Computed values

compound, symmetry, theory, B0 [GPa]
hexagonal Ba2SrH6, P-62m, DFT-r2SCAN, 35
orthorhombic LuBiS3, Pnma, r²SCAN+rVV10, 67